Within DFT (LDA), Cu<sub>2</sub>GaAlSe<sub>4</sub> (space group I-4) (remark: doubtful: it includes the strain energy of another functional's geometry) is found to have an energy of formation of -0.52 eV per atom.
Within DFT-PBE, Zn4PTe2Br (space group Pmm2) is found to have an energy of formation of -0.44 eV per atom.
ordered Sn<sub>0.25</sub>Si<sub>0.75</sub>O<sub>2</sub> (space group C2) was studied in LAK (remark: doubtful: it includes the strain energy of another functional's geometry), where its energy of formation equals -2.67 eV per atom.
Within optB86b-vdW, HfVSe<sub>4</sub> (space group C2/m) (remark: doubtful: it includes the strain energy of another functional's geometry) is found to have an energy of formation of -0.97 eV per atom.